Calculated properties

When a Cu substitutional on Pt (next to 6 S) in a sheet of Pt₃SeS₅ (1/9 substitution) is calculated with hybrid DFT (HSE06) (remark: doubtful), the electron affinity is 5.59 eV.
We ran hybrid DFT (HSE06) on the (112̄0) facet of CsAgSnCl₆ (space group P312) (thickness t = 6.8 Å) and found that its electron affinity is 4.52 eV.
We ran r2SCAN+D3(BJ) on a 2D form of Na₂PtI₆ (space group R3̄) (thickness 1 layer) and found that its electron affinity is 4.91 eV.
We ran r2SCAN+D3(BJ) on a sheet of GaAl2Te3 (space group C2/m) (1 layer) and found that its electron affinity is 3.16 eV.
We ran vdW-DF3-opt2 on the (100) facet of BaSnNb₂O₈ (space group C2/m) (thickness t = 13.5 Å) and found that its electron affinity is 4.66 eV.
We ran DFT-PBEsol on the (110) facet of Cu₂SnS₃ (space group Cmc2₁) (thickness t = 11.4 Å) and found that its electron affinity is 4.80 eV.
When the (101) facet of rutile SnO₂ (thickness t = 5.3 Å) is calculated with DFT (LDA), the electron affinity is 6.61 eV. When SnO2 (P42/mnm) is measured, the electron affinity is 4.8 eV.
When the (100) surface of Ca2HfO4 (space group Pbam) (8.5 Å film) is calculated with hybrid DFT (HSE06), the electron affinity is 3.12 eV.